Simulation summary

When lead incorporated on the hafnium sublattice in monoclinic hafnia (charge +1, spin 1/2, about C1 symmetry, nucleus: Hf with 7 O at 2.04 to 2.22 Å, 2.17 Å from the atom with the most spin) is calculated with PBEsol on HSE06 geometries, the local spin population from Voronoi analysis is -0.009 electrons.

When a gain peak (mostly the O-H stretch of weakly hydrogen-bonded OH bonded to Si) in the infrared difference spectrum (after less before, reacting groups only, field normal to the surface, 20 cm-1 line width) of the step O-Ru(C5H5)(CO)2* + H2O → O-Ru(OH)(CO)2* + CpH (earlier: RuCpEt(CO)2 binds at O-H and loses Et as C2H6) on hydroxylated α-cristobalite SiO₂(101) (single silanols, 4.9 OH/nm²) (1.6 nm² surface cell) is calculated with r2SCAN+rVV10 (remark: not checked against measurements; the product may have lower forms), the IR intensity gain per cell, expressed as a single line of equal peak height is 10 km/mol.